Crystal; Symmetry; System; Theory; Result
AgScS2; No. 164; -; r2SCAN; ΔH_f -1.42 eV/atom
Y4C7; No. 14; mobile electrons; HSE06 with spin–orbit coupling; "maximum power factor divided by relaxation time at 300 K 13 ×10¹⁰ W/(m K² s); maximum power factor divided by relaxation time at 600 K 28 ×10¹⁰ W/(m K² s); maximum power factor divided by relaxation time at 900 K 37 ×10¹⁰ W/(m K² s)"